DFT results

Compound & Case & Theory & Remark & Vacuum level offset ΔE$_{vac}$ (positive polar face minus negative polar face) [eV] \\
\hline
a free-standing (001) film of 6 cation layers cut from polar orthorhombic (Pca21) ZrO2 & polar axis c, with 2 HCl taken up on each face per 27 Å² cell, faces named by its polarization as cut & r2SCAN+rVV10 & not checked against measurements; the film left that phase as it relaxed, and what it became depends on the search; sensitive to the arrangement of H & -0.01 \\
free-standing (101) slab of polar orthorhombic (Pca21) Hf$_{0.5}$Zr$_{0.5}$O$_{2}$ with 8 cation layers & polar axis c, Hf and Zr in alternate planes, at -1.5% biaxial strain, with 1 × (OH⁻ added on the positive face and H⁺ added on the negative face) per 36 Å² cell & LDA on r2SCAN+rVV10 geometries & not checked against measurements; sensitive to the arrangement of H & -0.03 \\
free-standing (001) slab of polar orthorhombic (Pca21) HfO$_{2}$ with 6 cation layers & polar axis c, with 1 H2O taken up on each face and 1 × (H⁺ taken off on the positive face and H⁺ added on the negative face) per 26 Å² cell & r2SCAN on r2SCAN+rVV10 geometries & not checked against measurements; sensitive to the arrangement of H & 1.22 \\
isolated ZnO(0001) slab of 2 cation planes built from the P6_3mc wurtzite phase & 2×2 cell, with 2 × (F⁻ added on the positive face and H⁺ added on the negative face) per 36 Å² cell & r2SCAN on r2SCAN+rVV10 geometries & not checked against measurements; sensitive to the arrangement of H & 1.64 \\